Calculated properties

| compound | space group | case | functional | remark | result |
|---|---|---|---|---|---|
| In₄YN₅ | C2/m | - | GGA-PBEsol | - | min. optical phonon freq. at Γ (imag. as negative) 111.2 cm^-1 |
| CuScOS | Pmm2 | - | optB88-vdW | - | calculated bandgap 0.23 eV |
| 2H-WSe2 | P63/mmc | +3% shear strain between [1-100] and [0001] | GFN1-xTB (tight binding) | doubtful | conduction-band effective mass 0.55 m_e |
| zinc-blende AlAs | F-43m | +3% shear strain between [001] and [110] | GFN1-xTB (tight binding) | - | strain energy per atom 2.303 meV per atom; shear stress σ_s 1.135 GPa |